{"compound": "Cl impurity at the (10-11) symmetric tilt boundary with [1-210] tilt axis in hexagonal close-packed Ru", "system": "one solute atom per 0.66 nm²", "method": "r²SCAN", "remark": "not checked against measurements", "solute segregation energy at the fracture surface, lowest-energy site of both surfaces, relative to a substitutional site in bulk Ru (negative means attraction to the surface) [eV]": -6.55}